Calculated properties

At the DD-PBE0 on HSE06 geometries level, the F-S pair (F_i–S_O) in α-quartz silica (charge 0, spin 1/2, about C1 symmetry, nucleus: Si with 3 O at 1.60 to 1.61 Å and 1 S at 2.09 Å, 2.09 Å from the atom with the most spin) (remark: the isotropic part lacks core polarization) shows an isotropic ²⁹Si hyperfine coupling a of 28.3 MHz and an axial ²⁹Si hyperfine coupling b (A∥ = a + 2b) of -0.59 MHz.